Calculated properties

first intermediate in the aqueous cleavage of the Si-O bond of SiF3-OH by OH⁻, 3 further explicit waters, etchant at 1 mol/L, associative path; at this point: adduct by ωB97M-V/SMD//B3LYP-D4 -> Wiberg bond index of the Si–O bond to the leaving group 0.69, central Si atomic charge (IAO) 2.00 e, leaving-oxygen IAO charge -0.89 e
gas-phase dissociative ionization e⁻ + BMe3(PH3) → BMe3⁺ + PH3 + 2 e⁻ by r²SCAN-D4//ωB97X-D3(BJ) (remark: not checked against measurements) -> thermochemical threshold Eth(0 K) 9.55 eV